Computed values

[r2SCAN+rVV10] bare Ru(0001) surface, reaction Ta(NMe2)5 → Ta(NMe2)4* + NMe2* (dissociative adsorption), surface supercell of 1.01 nm² (remark: this method missed its lab check on barriers; crowded by its periodic images; other bonds change too): reverse activation energy = 0.58 eV
[harmonic transition-state theory on RPBE//rev-vdW-DF2] elementary step HCOOH* → COOH* + H* on CH2CHCH2-covered Mo(110) with 2.7 preadsorbed CH2CHCH2 per nm², A = 1.12 nm² (remark: any barrier to entering the layer is left out): decadic logarithm of the reactive sticking coefficient at 300 °C in the absence of blocking by the layer = -3.1
[r2SCAN-D4//ωB97X-D3(BJ)] reaction InCl2(NH3)(g) + e⁻ → InCl(NH3)⁺(g) + Cl(g) + 2e⁻ (remark: not checked against measurements): minimum energy thermochemically required for the reaction at 0 K = 10.50 eV
[LC-ωPBE-D3(BJ)/SMD//B3LYP-D4] the aqueous cleavage of the Si-Si bond of SiH(OH)2-SiH3 (a cluster model of silicon) by F⁻, 3 further explicit waters, etchant at 1 mol/L, an alternative to the lowest path found, associative path (remark: this method missed its lab check): Δ‡G at 25 °C (greatest increase from the reactants or any preceding local minimum) = 66.8 kJ mol⁻¹
[RPBE at r2SCAN's lattice] monoclinic hafnium dioxide (P21/c, no. 14), pair made of an interstitial H atom and N substituting for O, net charge +2, oxygen site of coordination number 3, defect symmetry C1: H-N bond distance at the defect site = 1.025 Å, H...O separation between the hydrogen of the defect and the closest acceptor it points towards = 2.133 Å
[optB88-vdW//rev-vdW-DF2] Al(Me-AMD)(CH3) adsorbed on Al/Ni-terminated NiAl(110), Me-amd: N,N'-dimethylacetamidinate (remark: the same calculation in rev-vdW-DF2 missed its lab check): energy of formation from Al(s), CH4(g), NH3(g) and H2(g) = 2.18 eV
[HSE06 hybrid DFT] interstitial H atom in the vicinity of the a-Al2O3/a-In3GaZn2O8 interface, depth of 2.1 Å in amorphous In3GaZn2O8 from interface 1, 1 O neighbor(s) in charge state +1, 1 In and 1 Zn neighbor(s) in charge state -1, E_F = E_VBM of a-In3GaZn2O8, referenced to molecular H2 (remark: one site in one model; not checked against measurements): ΔE_f, charge state -1 = 3.46 eV
[HSE06-D3(BJ) on r2SCAN+rVV10 geometries] parallel bilayer of MgCl2 on H-MoTe2 in AbA AbC stacking, stacking listed bottom to top, anions in uppercase, layers strained to a common in-plane lattice constant (remark: not checked against measurements): out-of-plane potential difference (top minus bottom, in vacuum) = 81.3 mV
[r2SCAN+rVV10] freestanding Hf0.5Zr0.5O2 membrane with (101) faces and 5 cation layers, derived from the tetragonal P42/nmc polymorph, indices defined for lattice constants 3.6, 3.6, 5.2 Å, hafnium and zirconium occupying alternate planes, double-sided adsorption with 1 HF per side in a 45 Å² cell (remark: not checked against measurements; sensitive to the arrangement of H): absolute vacuum-level difference between the two surfaces = 0.08 eV, ΔIP vs. bare film (bulk VBM reference, mean of both surfaces) = 0.21 eV
[a mean-field microkinetic model on RPBE//rev-vdW-DF2 (worse than guessing on published processes)] thermal atomic layer deposition of Rh on Rh(111) from Rh(acac)(CO)2 and N2H4, with the metal precursor dosed first, doses: 10 Pa for 2 s then 100 Pa for 10 s, with 5 s purges, acac: acetylacetonate (remark: this model missed its lab check; the model has no sink for the precursor's carbon, so any that stays limits growth; no sign that the precursor is stable): high-temperature end of the ALD window for a scan from 50 to 400 °C = 400 °C
[HSE06 hybrid DFT] an N vacancy near the interface of Si3N4 on Si(001), 1.6 Å into the amorphous Si3N4 from interface 2, at a site bonded to 3 Si (remark: one site in one model): net spin moment of the cell at charge +1 = 0.00 Bohr magnetons, d_min(Si–Si) across the vacancy, q = +1 = 2.52 Å
[r2SCAN meta-GGA] amorphous indium gallium oxide with an atomic In:Ga ratio of 1:5, In atom (bonded to 6 O; 3.74 Å from the defect) at interstitial H (charge +1; as a hydroxyl; nearest metals Ga at 2.3 Å, Ga at 2.4 Å, Ga at 2.5 Å, Ga at 2.8 Å and Ga at 3.4 Å) (remark: such values missed their lab check, which had only other elements; a learned potential made the glass; includes a lasting rearrangement of the glass; the sign means little, as η is near 1): ¹¹⁵In NQCC (C_Q) = 108 MHz, EFG tensor asymmetry = 0.90